{"formula": "CsPS4", "sg": "C222_1", "xc": "r²SCAN+rVV10", "formation energy [eV per atom]": -0.69}
{"formula": "W35C36(100) surface", "sg": "Cm", "xc": "DFT-r2SCAN", "specific surface energy [J m-2]": 3.39}
{"formula": "MgSc2Ga2O7", "sg": "Pm", "xc": "DFT-r2SCAN", "magnetic moment [μB/atom]": 0.00}
{"formula": "NbMoAs2S4", "sg": "P2_1/m", "xc": "DFT-r2SCAN", "remark": "the magnetic order is undecided", "magnetic moment [μB/atom]": 0.00}
{"formula": "KLaO", "sg": "P4/nmm", "xc": "DFT-r2SCAN", "average surface energy γ_avg of the Wulff particle [J m-2]": 0.25, "largest {hkl} Wulff area fraction [%]": 49, "Wulff shape flatness": 2.69, "elongation ratio of the Wulff shape": 1, "ΔEf (5 nm particle) [eV per atom]": -1.904}
{"formula": "TaNb2SnC2", "sg": "P6_3/mmc", "xc": "DFT-r2SCAN", "density [g/cc]": 9.98, "decomposition energy (negative if stable) [meV atom⁻¹]": 32, "E_coh [eV per atom]": 7.10, "density of states at the Fermi energy [per eV per atom]": 0.40}
{"formula": "VNi5(201) surface", "sg": "P2/m", "xc": "DFT-r2SCAN", "work function Φ [eV]": 4.92}
{"formula": "TaNi7P2(118) surface", "sg": "I4/mmm", "case": "without spin polarization", "xc": "DFT-r2SCAN", "specific surface energy [J m-2]": 1.69}
{"formula": "PdGe4O4(111) surface", "sg": "F-43m", "xc": "r²SCAN+rVV10", "specific surface energy [J m-2]": 0.31}
{"formula": "FeIrSi", "sg": "Pnma", "xc": "DFT-r2SCAN", "formation energy [eV per atom]": -0.44}
{"formula": "Nb3Sb2", "sg": "I4/mmm", "xc": "DFT-r2SCAN", "density [g/cc]": 8.28, "decomposition energy (negative if stable) [meV atom⁻¹]": 152, "E_coh [eV per atom]": 5.09, "density of states at the Fermi energy [per eV per atom]": 0.49}
{"formula": "Ir5Si3", "sg": "Pbam", "xc": "MS2", "atomic volume [A^3/atom]": 13.4}